First-principles data

Formula & System & Method & Result \\
\hline
InF$_{3}$(01$\bar{1}$2) facet & ligand transfer F* + SiHCl(CH3)2 → Cl* + SiHF(CH3)2, which hands Cl to a top In atom (originally bonded to 6 F), 1.17 nm^2 surface supercell & r²SCAN+rVV10 & interatomic Cl-In distance in the activated complex (bond made by the reaction) 2.53 Å; interatomic Si-F distance in the activated complex (bond made by the reaction) 2.13 Å; r(Si-Cl) at the TS, bond broken 2.24 Å; r(F-In) at the TS, bond broken 3.29 Å; lower bound for the TS imaginary mode (magnitude) 52 cm^-1 \\
bare bixbyite In2O3(111) & ligand transfer O* + NbCl5 → O-NbCl4* + Cl*, which hands Cl to a top In atom (originally bonded to 5 O), 1.78 nm² cell & r²SCAN+rVV10 & interatomic Cl-In distance in the activated complex (bond made by the reaction) 4.03 Å; interatomic Nb-O distance in the activated complex (bond made by the reaction) 3.07 Å; r(Nb-Cl) at the TS, bond broken 3.07 Å; lower bound for the TS imaginary mode (magnitude) 76 cm^-1 \\